compound; space group; functional; mean interband ε2 from 800 to 2500 nm
Sr3Pt2Sn4; C2/m; DFT (r2SCAN); 19
tetragonal Nb3Au2; I4/mmm; DFT (r2SCAN); 37
orthorhombic SrGa2; Imma; DFT (r2SCAN); 25
GdRu2SiC; Cmcm; DFT (r2SCAN); 30
Hf12InAl3; P4/mmm; DFT (r2SCAN); 49
orthorhombic Mn3Fe; Cmmm; DFT (r2SCAN); 37
orthorhombic LaZrGa3; Cmcm; DFT (r2SCAN); 25
monoclinic ScZr5N4; C2/m; DFT (r2SCAN); 27
orthorhombic Hf3Pd2Si3; Cmcm; DFT (r2SCAN); 25
orthorhombic Zr3GaP; Cmcm; DFT (r2SCAN); 36
monoclinic RhPt; C2/m; DFT (r2SCAN); 72
Sr2Pt7; R-3m; DFT (r2SCAN); 46